First-principles data

formula, system, method, remark, perpendicular height above the outermost heavy atom of the adsorbate-free substrate [Å]
a-HfO₂ functionalized with OH at 6.7 groups/nm², "Cl atom (bonded to Nb; Cl-Nb 2.31 Å) of intact adsorbed NbCl5, θ = 0.84 nm⁻²", r2SCAN+rVV10, "one small patch, and a learned potential made the glass; a bond of the surface opens", 2.3